{"formula": "HfTiMo₂N₄(010) surface", "sg": "C2/m", "case": "d_slab = 5.8 Å", "xc": "r2SCAN+rVV10", "DOS within ~0.2 eV of EF [states/eV per atom]": 0.436}
{"formula": "ScPtAgZn", "sg": "F4̄3m", "xc": "r2SCAN+rVV10+SOC", "DOS within ~0.2 eV of EF [states/eV per atom]": 0.472, "mean carrier speed at the Fermi energy [10⁵ m/s]": 6.412}